Computed values

| Crystal | Symmetry | Case | Theory | Remark | Result |
|---|---|---|---|---|---|
| gaseous GaFBr | - | name: bromofluorogallium | binary-encounter-Bethe (BEB) theory on Hartree-Fock orbitals with an ωB97M-V threshold | not checked against measurements | total EI cross section (10 eV) 0.0371 Å²; total EI cross section (12 eV) 0.247 Å²; total EI cross section (15 eV) 1.23 Å²; total EI cross section (20 eV) 2.93 Å²; total EI cross section (30 eV) 5.16 Å²; total EI cross section (50 eV) 6.99 Å² |
| sinoite (Si2N2O) | - | pair made of a Si vacancy and antisite O on the N sublattice, defect charge 0, electron spin 1/2, point symmetry ~C1 | r2SCAN on HSE06 geometries | - | integrated spin density summed over all N sites 0.89 electrons; integrated spin density summed over all O sites 0.07 electrons; integrated spin density summed over all Si sites 0.04 electrons |
| bulk solid Mo(C6H6)(CO)3 | - | molecular solid crystallizing in P21/m, primitive cell containing 2 formula units | r2SCAN-D4//rev-vdW-DF2 | the same calculation in rev-vdW-DF2 missed its lab check on differences between like compounds | E_sub (no ZPE or thermal corrections) 107.4 kJ/mol; molar enthalpy of sublimation at T = 298 K 100.4 kJ/mol; D4 contribution to ΔE_sub (static) 48.3 kJ/mol |
| Si | - | Zr in an interstitial position, charge +1, spin 3/2, about Td symmetry, nucleus: Zr with 10 Si at 2.52 to 2.81 Å, part of the defect and with the most spin | PBEsol on HSE06 geometries | not checked against measurements | ⁹¹Zr quadrupole coupling constant C_Q 0.00 MHz |
| gaseous AlH(PH3) | - | name: hydrido(phosphine)aluminium | ωB97X-D3(BJ) | - | center–ligand internuclear distance R(Al–H) 1.675 angstrom; Al–P distance 2.663 angstrom; H–Al–P valence angle 70 ° |
| zinc-blende Si0.5Ge0.5 | F-43m | Si vacancy, an ordered alloy, charge +1, spin 1/2, about C3v symmetry, nucleus: Si with 4 Ge at 2.40 to 2.41 Å, 2.41 Å from the atom with the most spin, mean of 3 alike | r2SCAN on HSE06 geometries | sensitive to the k-mesh; the isotropic part lacks core polarization | isotropic HFCC of ²⁹Si -12.7 MHz; axial component b of the ²⁹Si hyperfine tensor (A∥ = a + 2b) -4.11 MHz |
| isolated neutral Sb–Ir atom pair | - | lowest-lying state found, taken as positive with the positive pole at Ir | scalar-relativistic r2SCAN | - | electric dipole moment μ(r = 0.4 Å) 1.69 D; electric dipole moment μ(r = 0.45 Å) 1.47 D; electric dipole moment μ(r = 0.5 Å) 0.94 D; electric dipole moment μ(r = 0.6 Å) 0.34 D; electric dipole moment μ(r = 0.7 Å) -3.12 D; electric dipole moment μ(r = 0.8 Å) -2.92 D |
| LaPd | Cmcm | (011)-oriented single crystal, current direction [100], completely diffuse boundary scattering at the surfaces | r2SCAN + a Boltzmann size-effect model | not checked against measurements; its bulk resistivity comes from a calculation that missed its lab check | electrical resistivity as a 5 nm thin film at 295 K 33.7 micro-ohm cm; electrical resistivity as a 10 nm thin film at 295 K 28.4 micro-ohm cm; electrical resistivity as a 20 nm thin film at 295 K 25.7 micro-ohm cm |
| SiC | P63mc | (0001) 1SSF(3,1), 4H, Zhdanov sequence along the outward normal of the Si face | LDA on r2SCAN geometries | - | −eΔφ across the fault, going toward the cation face (φ = electrostatic potential) -0.001 eV |
| Cl-covered cubic TaN(100) at a coverage of 15.6 Cl atoms/nm², starting from the clean surface | - | reaction 1/2 Cl2(g) → Cl(surface), surface area of 0.77 nm² per cell | rev-vdW-DF2//r2SCAN+rVV10 | not checked against measurements; a rebuilt layer, which a real surface needn't reach; r2SCAN+rVV10's magnetism here may be an artefact; the slab may be too thin; the starting surface has a lower form | mean differential reaction energy over the range from zero to this coverage -2.16 eV; average ΔE of reaction over the coverage range from 10.4 per nm² to the present coverage -1.78 eV |
| single Cl-for-O substitution in an amorphous oxide with cation composition In:Ga:Zn = 10:1:1 | - | E_F at CBM, vs. ½Cl2 and ½O2, original O-site coordination: 1 Ga (1.84 Å) + 2 In (2.04, 2.14 Å) | HSE06 (relaxed in HSE06) | a learned potential made the glass; not checked against measurements; one site in one model; the ion has left its site, so it's more like an interstitial near a neutral vacancy; includes a lasting rearrangement of the glass | defect formation energy E^f[X^q] for q = -1 2.54 eV |
| TaC | Fm-3m | dissolved Au, rich limits set by the pure elements or spontaneous vacancies, ignoring other compounds | r²SCAN | not checked against measurements | Ta-rich equilibrium activation enthalpy of interstitial diffusion, with its most stable site as the zero of energy 8.77 eV; C-rich equilibrium activation enthalpy of interstitial diffusion, with its most stable site as the zero of energy 8.30 eV |
| vacuum-separated ZrO2 (100) slab containing 6 cation planes and constructed from the antipolar orthorhombic structure (space group Pbca) | - | 2 adsorbed H2O per face per 27 Å² surface unit cell, indices based on a 10.1 × 5.3 × 5.1 Å unit cell | one-shot HSE06 on r2SCAN+rVV10 orbitals and geometries | not checked against measurements; sensitive to the arrangement of H | shift in bulk-based ionization potential from the bare-slab value (averaged over both surfaces) -0.44 eV |
| Ti(C2H4)Cl3(ads) → TiCl3(ads) + C2H4(ads) on Al3Ti(110) with Al termination | - | - | harmonic transition-state theory on rev-vdW-DF2 | this method missed its lab check on barriers | log10 of the rate constant of the forward reaction in s⁻¹ at 200 °C 7.2; log10 of the rate constant of the forward reaction in s⁻¹ at 300 °C 8.3; log10 of the rate constant of the forward reaction in s⁻¹ at 400 °C 9.0; log10 of the reverse rate constant in s⁻¹ at 300 °C, per site at unit coverages 11.9 |
| fourth transition state in the aqueous cleavage of the Si-Si bond of SiH-Si at a corner of a ten-atom cage cut from silicon and capped with H, as on a (111) face (a cluster model of silicon) by F⁻ | - | 3 further explicit waters, etchant at 1 mol/L, associative path; at this point: H transfer | B3LYP-D4/C-PCM | - | Si-Si bond distance (bond to the leaving group) 4.250 angstrom; absolute value of the imaginary frequency 1016 1/cm |
| the second transition state in the aqueous cleavage of the Si-Si bond of SiH2(OH)-SiH2PH2 (a cluster model of phosphorus-doped silicon) by HF2⁻ | - | 3 further explicit waters, etchant at 1 mol/L, associative path; at this point: Si-Si breaks and H transfer | B3LYP-D4/C-PCM | - | Si-Si bond distance (bond to the leaving group) 3.111 angstrom; absolute value of the imaginary frequency 86 1/cm |
| Si vacancy near the interface of pseudomorphic Si0.75Ge0.25 on Si(001) | - | 4.8 Å from interface 1 into the Si, bonded to 4 Si atoms | HSE | one site in one model; this method missed its lab check | ε(0/-1) − E_VBM, Si0.75Ge0.25 0.47 eV; E_C − E_t (0/-1, Si0.75Ge0.25) 0.44 eV; trap energy E_T − E_V for the 0/-1 transition, referenced to the Si valence band 0.74 eV; trap depth below the Si conduction band, 0/-1 transition 0.39 eV; ε(-1/-2) − E_VBM, Si0.75Ge0.25 0.62 eV; E_C − E_t (-1/-2, Si0.75Ge0.25) 0.30 eV |
| gaseous HOCO | - | name: hydroxyformyl radical | binary-encounter-Bethe (BEB) theory on Hartree-Fock orbitals with an ωB97M-V threshold | - | peak electron-impact total ionization cross section (TICS) 4.42 Å² |
| aqueous cleavage of the Hf-N bond of Hf(NH2)3-NHHf(NH2)3 (a cluster model of a nitrogen-rich nitride of Hf) by HF with H3O⁺ | - | 3 extra explicit H2O, [preassociated etchant] = 1 M, via initial coordination of the entering group to the metal | PBE0-D3(BJ)/SMD//B3LYP-D4 | this method missed its lab check; includes the metal's uptake of water; the metal may hold too few waters; forms with a further bridge, which can be much lower, were left out | reactant-complex free energy at 25 °C, referenced to the free reactants -565.3 kJ/mol; activation free energy from the separated reactants to the first transition state (Hf–F bond formation) at 25 °C -540.5 kJ/mol; G(intermediate) − G(separated reactants) at 25 °C (bond intact, new non-aqua ligand on the metal) -619.0 kJ/mol; Gibbs energy at 25 °C of the second transition state, where the hafnium–nitrogen bond breaks, referenced to infinitely separated reactants -577.7 kJ/mol; ΔG of the product complex vs. separated reactants (25 °C) -612.3 kJ/mol |
| polar orthorhombic (Pca2_1) ZrO2, Al on 6.25% of cation sites, Ce on 3.12% of cation sites, compensating O vacancies on 1.56% of O sites | - | σ = 0, one Zr29Al2CeO63 SQS supercell, coherent polarization reversal with polar/spacer layer exchange | GGA-PBEsol | not checked against measurements | ferroelectric switching barrier 29.9 meV per formula unit; energy difference between the reversed and initial states at fixed dopant positions 16.7 meV per formula unit; ½ΔP on switching, c-axis component 45.5 μC cm⁻² |
| clean Cu(111) surface | - | reaction AcOH → OAc* + H* (by O-H scission; AcOH = acetic acid), A = 0.88 nm² per cell | r2SCAN+rVV10 | - | transition-state Bader charge of the reacting H atom 0.04 e |
| amorphous InGaZnO4 generated with a cooling rate of 3 K/ps | - | O atom (bonded to 1 In, 1 Ga and 2 Zn; 2.84 Å from the defect) at an O vacancy holding one H (charge +1; as H on metal; the missing O was bonded to 3 In and 1 Zn; nearest metals In at 2.1 Å, In at 2.1 Å, In at 2.5 Å, Zn at 2.7 Å and Ga at 3.1 Å) | LAK on r2SCAN geometries | such values missed their lab check; a learned potential made the glass; the sign means little, as η is near 1 | nuclear quadrupole coupling constant C_Q of ¹⁷O 2.35 MHz |
| α-Al2O3 | R-3c | Mo on Al's site | DD-RSH-CAM | a charge may not be stable; a further charge may be stable | lowest charge state that is stable -5 e |
| Al/Ir-terminated IrAl(110) with adsorbed N2 | - | - | r2SCAN+rVV10//rev-vdW-DF2 | the same calculation in rev-vdW-DF2 missed its lab check | binding energy to the surface (negative if bound) -0.71 eV; formation energy (reference species: NH3(g), H2(g)) 1.28 eV |
| Ca7Tl3N2 | Cmmm | r2SCAN cell and atomic positions, with b > a > c | r²SCAN | - | G/A (ballistic) across (001) 0.401 ×10¹⁵ S/m²; G/A (ballistic) across (100) 0.253 ×10¹⁵ S/m²; G/A (ballistic) across (010) 0.131 ×10¹⁵ S/m²; G/A (ballistic) across (110) 0.254 ×10¹⁵ S/m²; G/A (ballistic) across (101) 0.399 ×10¹⁵ S/m²; G/A (ballistic) across (011) 0.399 ×10¹⁵ S/m² |
| amorphous Si3N4 with 4.3 NH2 and 4.3 NH per nm² | - | reaction N-H* + Ru(EtCp)2 → N-Ru(EtCp)* + EtCpH (Ru(EtCp)2 = bis(ethylcyclopentadienyl)ruthenium) at a full inhibitor layer of acetic acid (bound by AcOH + NH2* → C2H3O2* + NH3; 4.3 per nm²), less one molecule per cell,, 1.16 nm² cell, gas at 10 Pa | transition-state theory on r2SCAN+rVV10 | not checked against measurements; a spectator ligand has slipped on or left its metal; an unconfirmed saddle; its edge-sharing tetrahedra may be unusually reactive; one patch of a glass that a learned potential made; the slab has a lower form; with estimated vibrations | Arrhenius activation energy of the reaction from the adsorbed state at 250 °C 3.05 eV; lg(A/s⁻¹) for the forward reaction of the adsorbed reactant, T = 250 °C 12.9; log k (base 10, k in s⁻¹) for the surface reaction from the adsorbed state at 250 °C -16.5; lg(k_rev/s⁻¹), T = 250 °C 5.3; log10 of the reaction probability per surface collision at 250 °C -26.4 |
| B2 adsorbate on Mo(321) | - | - | RPBE//rev-vdW-DF2 | the same calculation in rev-vdW-DF2 missed its lab check | formation energy (reference species: BH3(g), H2(g)) -2.42 eV |
| the reaction Al(Me-amd)(CH3)* → Al(Me-amd)* + CH3* on Ru(10-11) | - | Me-amd: N,N'-dimethylacetamidinate | r2SCAN+rVV10//rev-vdW-DF2 | the same calculation in rev-vdW-DF2 missed its lab check | activation energy from the adsorbed reactant 0.49 eV |
| N-for-O substitution in amorphous In-Ga oxide with 1 In to every 2 Ga | - | on a fourfold-coordinated O site with Ga (1.93, 1.95, 1.97 Å) and In (2.15 Å) neighbors in the pristine host | DD-PBE0 | a learned potential made the glass; not checked against measurements, and a related check on crystals missed; a single hole may be bound too weakly; one site in one model; may include the glass's own relaxation; includes a lasting rearrangement of the glass | correlation energy U including structural relaxation 0.20 eV |
| a free-standing (101) film of 5 cation layers cut from tetragonal (P42/nmc) Hf0.5Zr0.5O2 | - | indexed on a 3.6 × 3.6 × 5.2 Å cell, Hf and Zr in alternate planes, with 3 HCl taken up on each face per 45 Å² cell | LDA on r2SCAN+rVV10 geometries | not checked against measurements | bulk energy of the parent phase with respect to monoclinic P21/c bulk 84.7 meV per cation |
| the reaction Al(C2H5)3* + Ti(CH3)Cl3* → Al(C2H5)3Cl* + Ti(CH3)Cl2* on Al-terminated γ-TiAl(110) | - | - | harmonic transition-state theory on RPBE//rev-vdW-DF2 | may include the slab's own magnetism; the saddle is only one stage's, and another may be higher; DFT didn't follow the whole path | log10 of the reverse rate constant in s⁻¹ at 300 °C, per site at unit coverages 9.1 |
| geversite (PtSb2) | - | r²SCAN geometry | PBEsol + Boltzmann transport with a constant mean free path | not checked against measurements; it has a gap, or nearly one, in some functional, so may be no metal | orbital MR (B ⊥ I, Bλ = 100 T nm, three-axis average) 7.2 %; orbital MR (B ⊥ I, Bλ = 1000 T nm, three-axis average) 380 %; orbital magnetoresistance with field parallel to current (average of three axes, B times mean free path = 100 T nm) 1.5 %; orbital magnetoresistance with field parallel to current (average of three axes, B times mean free path = 1000 T nm) 12 % |